{"compound": "MgZnO2", "space_group": "P3m1, No. 156", "system": "Mg-site Cu (site 1 of 3), 1 in 9", "method": "PBE", "remark": "doubtful", "theoretical widest gap near the Fermi level [eV]": 1.111, "measured": "Mg0.5Zn0.5O (alloy): band gap = 4.5 eV (film, metastable solid solution)"}
{"compound": "hexagonal lanthanum oxysulfide", "system": "(10-11) facet, 12.4 Å film", "method": "PBEsol", "surface energy [J/m2]": 0.61}
{"compound": "VNiSi", "space_group": "F-43m", "method": "PBE", "lattice constant a [Å]": 5.482}
{"compound": "MgZnCl4", "space_group": "C2/m, No. 12", "system": "sheet, 1 layer", "method": "PET-OMAD-S+D3(BJ) (machine-learned potential)", "cleavage energy [J/m2]": 0.29}